First-principles data

Hf3N4 in Pnma by r2SCAN → mass density 12.19 g/cc, E$_{hull}$ (compound itself excluded from the hull) 78 meV/atom, E$_{coh}$ per atom 7.26 eV per atom [measured: Hf3N4 (cubic (c-Hf3N4), I-43d): density = 13.06 g/cm³]
monoclinic Fe$_2$Zn$_4$O$_7$ in P2/m by r²SCAN+U → mass density 3.55 g/cc, E$_{hull}$ (compound itself excluded from the hull) 136 meV/atom